DFT results

r2SCAN+rVV10 gives the (001) surface of BiGa₇Se₂₀ [Cm] (remark: perhaps lowered by a distortion) a surface energy per unit area of 0.21 J m⁻². r2SCAN predicts that the (123) surface of CaCu₂SnSe₄ [I4̄] (remark: may be polar) has a surface energy per unit area of 0.37 J m⁻². r2SCAN gives the (310) surface of Pd₄Cu₃ [C2/m] a surface energy per unit area of 1.66 J m⁻². r2SCAN+rVV10 gives the (031) surface of Rb3GaSb2 [Ibam] a surface energy per unit area of 0.30 J m⁻².